At the optB88-vdW level, the neutral C self-interstitial (C_i) in HfZrCS (P-6m2) (pure-element reservoirs, 32-atom supercell) (remark: doubtful: it includes the strain energy of another functional's geometry) shows a formation energy E_f of 2.98 eV.

According to r2SCAN+rVV10, a neutral Li interstitial in CrPSe4 (P-1) (36-atom cell, from the pure elements) has a formation energy E_f of -1.32 eV.

According to HSE06, a neutral N monovacancy (VN) (site 1 of 4) in Zn3GaAlN4 (Cc) (pure-element reservoirs, 36-atom supercell) (remark: doubtful: it includes the strain energy of another functional's geometry) has a formation energy E_f of 2.57 eV.

At the HSE06 level, the neutral In self-interstitial (In_i) in In3GaPSb3 (P1) (pure-element reservoirs, 32-atom supercell) (remark: doubtful: it includes the strain energy of another functional's geometry) shows a formation energy E_f of 2.33 eV.

According to r²SCAN, the neutral Cl self-interstitial (Cl_i) in Cs3MnCl5 (I4/mcm) (pure-element reservoirs, 36-atom supercell) has a formation energy E_f of -0.24 eV.

According to r2SCAN+D3(BJ), a neutral Se monovacancy (VSe) (site 1 of 2) in La8GeSe4S3 (R-3m) (pure-element reservoirs, 32-atom supercell) has a formation energy E_f of 4.82 eV.

At the HSE06 level, neutral Ar at an interstitial site (Ar_i) in Ba4ZnAl (P4/mmm) (pure-element reservoirs, 24-atom supercell) (remark: doubtful: it includes the strain energy of another functional's geometry) shows a formation energy E_f of 1.57 eV.

At the r²SCAN level, a neutral Mg vacancy (site 1 of 2) in Mg3Pd12Ag (P4/mmm) (32-atom cell, from the pure elements) shows a formation energy E_f of 3.17 eV.

At the SevenNet-l3i5 (machine-learned potential) level, a neutral Hg vacancy in Ba2HgSb2 (Cmc21) (30-atom cell, from the pure elements) shows a formation energy E_f of 0.60 eV.

According to HSE06, the neutral Bi self-interstitial (Bi_i) in ZnBi2O6 (P-31m) (pure-element reservoirs, 27-atom supercell) (remark: doubtful: it includes the strain energy of another functional's geometry) has a formation energy E_f of -2.57 eV.

At the LDA level, a neutral S monovacancy (VS) (next to 3 Cd and 1 Mg) in Mg2Cd3HgS6 (Cm) (pure-element reservoirs, 36-atom supercell) (remark: doubtful: it includes the strain energy of another functional's geometry) shows a formation energy E_f of 3.17 eV.

According to PBEsol, a neutral Sc monovacancy (VSc) (next to 7 Ag, 1 Cu and 6 Sc) in Sc6Ag5Cu (Immm) (pure-element reservoirs, 24-atom supercell) has a formation energy E_f of 1.80 eV.

At the r²SCAN level, a neutral Ca antisite on the Bi site (CaBi) (site 2 of 2) in CaBi2RuO6 (R3) (pure-element reservoirs, 30-atom supercell) shows a formation energy E_f of -4.66 eV.

According to PET-OMAD-S (machine-learned potential), neutral H at an interstitial site (H_i) in InTaOBr4 (P1) (pure-element reservoirs, 28-atom supercell) (remark: doubtful: it includes the strain energy of another functional's geometry) has a formation energy E_f of 0.48 eV.

At the LDA level, a neutral Al-on-B antisite (site 1 of 3) in AlBAs2 (P1) (24-atom cell, from the pure elements) (remark: doubtful: it includes the strain energy of another functional's geometry) shows a formation energy E_f of -0.99 eV.

At the HSE06 level, a neutral Pd-on-Ag antisite (site 2 of 2) in PdAg3 (Pmmn) (32-atom cell, Pd-rich) (remark: doubtful: it includes the strain energy of another functional's geometry) shows a formation energy E_f of -0.30 eV.